We ran PET-OMAD-S (machine-learned potential) on a hexagonal NbSi₂(0001) slab (10.9 Å thick) and found that its surface energy σ is 2.1 J/m2.
When an In₂AlSb₃(100) slab in I-4m2 (9.1 Å thick) is calculated with PBEsol, the CBM depth below vacuum is 4.0 eV.
When AlIn₂GaAs₄ in P-42m is calculated with LDA, the V/N is 25 Å³/atom.
When ScGe2NbO8 in I-4m2 is calculated with PBEsol, the K0 is 207 GPa.
When Sc₆AlIn₃N₁₀ in Amm2 is calculated with r2SCAN, the Al–neighbour distance averaged over the 6 closest atoms is 2.193 Å.
We ran PBEsol on Au2SiPSb in Amm2 and found that its calculated energy band gap is 0.0 eV.
We ran rigid-ion Morse (force field) on Sn₂SiGeO₈ in Immm and found that its K0 is 253 GPa.
We ran PBE on MnZnAl₄Te₈ in P1 and found that its calculated max. energy gap near EF is 0.479 eV and its calculated HOMO-LUMO energy gap ΔEHL is 0.479 eV.
We ran PBEsol on the (11-20) surface of ilmenite-type ZnGeO3 in R-3 (10.0 Å film) (remark: doubtful: the cells may differ in a second way, such as a distortion that only some of them made, so their differences needn't come from the stated change) and found that its surface energy σ is 1.3 J/m2.
When a CuInO₂(11-20) slab in P3m1 (3.4 Å thick) is calculated with PBEsol, the mean nearest-neighbour (NN) spacing is 1.942 Å, the distance between the top and bottom atomic planes of the slab is 2.210 Å and the shortest interatomic distance is 1.862 Å.
We ran vdW-DF on a neutral Se-on-Mo antisite in MoWSe4 in P-3m1 (36-atom cell, from the pure elements) (remark: doubtful: it includes the strain energy of another functional's geometry) and found that its E_form is 5.8 eV.
When a neutral vacancy on the Pd sublattice in PdNiSi₄ in R-3m (24-site supercell) is calculated with PBEsol, the electronic density of states near the Fermi level (within about 0.4 eV) is 0.318 states/eV per atom.
We ran PET-OMat-S (machine-learned potential) on an alpha-quartz SiO₂(0001) slab in P3₂21 (7.3 Å thick) and found that its surface energy σ is 2.2 J/m2. When SiO2 (quartz, P3121) is measured, the mean surface energy is 0.78 J/m² (powder).
We ran MACE-MPA-0 (machine-learned potential) on WTaGeSi3 in P4mm and found that its V/N is 14 Å³/atom.
When an isolated sheet of HfSSe in P3m1 (number of layers: 3) is calculated with HSE06@PBE, the calculated smallest direct gap is 2.508 eV.
When a ZrTiSi₄(010) slab in Amm2 (5.4 Å thick) is calculated with PBE (remark: doubtful: it includes the strain energy of another functional's geometry), the surface energy σ is 2.0 J/m2.
We ran revTPSS on a neutral vacancy on the C sublattice (next to 6 Hf) in Hf₃ZrC₃N in Pmmm (32-site supercell) and found that its electronic density of states near the Fermi level (within about 0.4 eV) is 0.208 states/eV per atom.
We ran PBEsol on Ag2CuSn in Pm and found that its V/N is 17 Å³/atom.
We ran PBEsol on YSc2InN4 in I-4m2 (remark: without LO-TO splitting) and found that its ω_max(Γ) is 510 cm^-1.
We ran PET-MAD-S 1.6+D3(BJ) (machine-learned potential) on In₄AlGaAs₆ in Cm and found that its ΔHf is -0.4 eV per atom.
We ran r2SCAN on CoFe in P-6m2 (remark: doubtful) and found that its electronic density of states near the Fermi level (within about 0.2 eV) is 1.651 states/eV per atom and its average Fermi velocity is 2.653 10⁵ m/s.
We ran PBEsol on NiCdAl₄ in C2/m and found that its lattice parameter a is 7.155 Å, its unit-cell parameter b is 4.139 Å, its c is 7.463 Å, its density is 4.422 g/cm^3, its mean nearest-neighbour (NN) spacing is 2.433 Å and its Ni–neighbour distance averaged over the 8 closest atoms is 2.442 Å.
We ran PW91 on delta′-Ti₂N and found that its total DOS at the Fermi energy is 0.408 states/eV per atom.
When a Na₂LiGa₃S₃Se₃(10-10) slab in P31m (5.6 Å thick) is calculated with PBE+D3(BJ) (remark: doubtful: the cells may differ in a second way, such as a distortion that only some of them made, so their differences needn't come from the stated change), the ionisation energy is 5.4 eV.